Ga2O3 in the amorphous state, reaction Ga-O + HF → Ga-F + H-O of one molecule with one Ga-O bond, one site picked for a low TS, d(Ga–O) = 1.79 Å, CN(attacked Ga) = 4 O, CN(leaving O) = 2 Ga, θ(Ga–O–Ga) = 103°, pre-reactive complex | r²SCAN+rVV10 (remark: a learned potential made the glass) | Bader charge on the attacked Ga atom: 1.92 e | Bader charge q(O) of the leaving atom: -1.25 e | q_Bader(F of the molecule): -0.80 e | transferred-H Bader charge: 0.71 e